First-principles data

Ga in place of one Mo atom 3.0 Å below the Mo(100) surface; r2SCAN+rVV10 on rescaled rev-vdW-DF2 geometries (remark: the same calculation in rev-vdW-DF2 missed its lab check on pure metals); Ga-on-Mo defect formation energy E_f (chemical potentials: gas-phase GaH3 − 3/2 H2 for Ga, elemental solid for Mo) -1.79 eV
N_Al in RuAl(110) (Al/Ru-terminated, site depth 2.1 Å), N relaxes off the site; r2SCAN+rVV10 on rescaled rev-vdW-DF2 geometries (remark: the same calculation in rev-vdW-DF2 missed its lab check on pure metals; the slab may have a lower magnetic state; metastable, as a structure with a displaced host atom lies over 1 eV lower); N-on-Al defect formation energy E_f (chemical potentials: gas-phase NH3 − 3/2 H2 for N, elemental solid for Al) 4.72 eV; energy of segregation from the corresponding site 4.2 Å deep to this site (negative if favorable) -0.11 eV